DFT results

Q: What does r2SCAN+rVV10 give for SiBiSe₃ (space group #148) (remark: doubtful: it includes the strain energy of another functional's geometry)?
A: The formation energy is -0.5 eV per atom.

Q: What does PET-OMat-S (machine-learned potential) give for TiIrAs (space group #189)?
A: The formation energy is -0.6 eV per atom.